Computed values

transition-state theory on rev-vdW-DF2//r²SCAN+rVV10 (no better than guessing on published processes) predicts that the initial uptake of HfI4 after the inhibitor (dimethylamino)trimethylsilane (100 Pa; a full layer wherever it stays) on bare Cu(111) as against amorphous SiO2 with 4.1 × 10¹⁴ OH/cm² (precursor at 10 Pa) (remark: this method missed its lab check on sticking probabilities; first steps on ideal surfaces, not a film's selectivity; one patch of a glass that a learned potential made; the reference surface relaxed to a lower form; the slab has a lower form; this approach missed its lab check on selectivity; uptake on Cu(111) may be too high; uptake on SiO2 may be too high) has an orders of magnitude by which uptake on Cu(111) is faster than on SiO2 at 150 °C of 25.8 and an orders of magnitude by which uptake on Cu(111) is faster than on SiO2 at 250 °C of 21.8.